Simulation summary

ZrSeTe (P3m1), sheet, 2 layers / PW91 / density of states within about 0.2 eV of the Fermi energy: 0.254 states/eV per atom
2H-GaSb, (11-20)-oriented surface, 4.4 Å film / PBE / specific surface energy: 0.34 J m-2
TiSnS4 (#74), Ga substituting for Sn, 1 in 6 / PET-OMAD-S+D3(BJ) (machine-learned potential) / substitutional energy: 0.36 eV
FeGa3 (#136), (1 0 0)-oriented surface, 6.2 Å film / PET-OMat-S+D3(BJ) (machine-learned potential) / specific surface energy: 1.84 J m-2
epsilon-Ag3Sn (Pmmn) / r2SCAN / density of states within about 0.2 eV of the Fermi energy: 0.256 states/eV per atom
YAl3P3N (Cm) / MACE-MPA-0 (machine-learned potential) / polycrystalline shear modulus in the Voigt-Reuss-Hill approximation: 24.22 GPa / aggregate Young's modulus Y (VRH): 66.26 GPa / largest normal-mode wavenumber at the simulation cell's Brillouin-zone center: 583.6 cm⁻¹ / mixing enthalpy with respect to Cm YAl3N4 and Cm YAl3P4: -67.66 meV per atom / ν_VRH: 0.368 / longitudinal acoustic velocity (polycrystalline average): 6.322 km/s
LiFeP (P4/nmm), (100) surface, 9.1 Å film / LDA (remark: doubtful: it includes the strain energy of another functional's geometry) / specific surface energy: 1.96 J m-2
TaW (#65) / r2SCAN / density of states within about 0.4 eV of the Fermi energy: 0.708 states/eV per atom
In2Ga (#69), (0 1 0)-oriented surface, 4.8 Å film / PBEsol / specific surface energy: 0.53 J m-2
ordered AlAs0.5Sb0.5 (#115), neutral Al on the As site, 32-atom cell, from the pure elements / PBE (remark: doubtful: it includes the strain energy of another functional's geometry) / formation energy E_f: 2.98 eV
NaInTe2 (I4/mcm) / r2SCAN / calculated bandgap: 1.01 eV
hawleyite (CdS), (1 1 0)-oriented surface, 8.3 Å film / HSE06 / calculated E_g^dir: 2.736 eV [lab value: bulk CdS (sphalerite, F-43m): band gap 2.42 eV (298 K)]